Calculated properties

Within PBEsol+D3(BJ), the (0 0 1) facet of valentinite (Sb<sub>2</sub>O<sub>3</sub>) (10.8-Å-thick slab) is found to have an ionization potential (IP) of 5.19 eV.

Within GGA-PBE, the (100) surface of Ga2PSb (space group Pmn21) (6.2 Å film) is found to have an ionization potential (IP) of 5.21 eV.

the AlGaN<sub>2</sub> (0 1 0) surface (space group Cm) (4.8-Å-thick slab) was studied in revPBE+D3, where its ionization potential (IP) equals 5.28 eV.

As measured, TiO2 (phase not stated) has an ionisation energy of 7.3 eV. The (100) surface of TiO2(B) (space group C2/m) (11.7 Å film) was studied in HSEsol, where its ionization potential (IP) equals 8.63 eV.

the SnSiO<sub>4</sub> (1 0 0) surface (space group I-4) (13.1-Å-thick slab) was studied in GGA-PBEsol, where its ionization potential (IP) equals 8.09 eV.

Within LDA+U, a 2D sheet of FeOCl (space group Pmmn) (2-layer slab) (remark: not the ground state) is found to have an ionization potential (IP) of 7.23 eV.

Within r²SCAN, a 2D sheet of BN (space group P-6m2) (3-layer slab) is found to have an ionization potential (IP) of 6.00 eV.

A 2D sheet of bulk Janus 3R-MoSSe (3-layer slab) was studied in r2SCAN+rVV10 (remark: doubtful), where its ionization potential (IP) equals 5.95 eV.

A 2D sheet of Sn<sub>2</sub>TiSe<sub>6</sub> (space group R-3) (2-layer slab) was studied in r²SCAN (remark: doubtful: the cells may differ in a second way, such as a distortion that only some of them made, so their differences needn't come from the stated change), where its ionization potential (IP) equals 6.23 eV.

the Ga<sub>2</sub>NAs (11-20) surface (space group P3m1) (3.6-Å-thick slab) was studied in GGA-PBEsol, where its ionization potential (IP) equals 5.32 eV.

A 2D sheet of tetradymite-type Bi<sub>2</sub>Se<sub>2</sub>Te (2-layer slab) was studied in HSE06@PBE, where its ionization potential (IP) equals 5.74 eV.

Measurements on SiO2 (amorphous) find an ionisation energy of 9.4 eV. Within SCAN, the SiO<sub>2</sub> (1 1 0) surface (space group C222<sub>1</sub>) (13.2-Å-thick slab) is found to have an ionization potential (IP) of 6.59 eV.

Experiment gives AgCl (Fm-3m) an ionisation energy of 6 eV (photoemission threshold). Within GGA-PBE, the rock-salt AgCl (0 0 1) surface (10.9-Å-thick slab) is found to have an ionization potential (IP) of 5.56 eV.

the wurtzite MgSe (11-20) surface (space group P6<sub>3</sub>mc) (10.5-Å-thick slab) was studied in r²SCAN, where its ionization potential (IP) equals 6.59 eV.

Within GGA-PBEsol, Co substituting for Cr in a sheet of Cr2F3Cl3 (25% Co) (remark: doubtful) is found to have an ionization potential (IP) of 6.12 eV.

Within GGA-PBE, the InCs<sub>6</sub>As<sub>3</sub> (0 1 0) surface (space group P2<sub>1</sub>/m) (9.7-Å-thick slab) is found to have an ionization potential (IP) of 1.87 eV.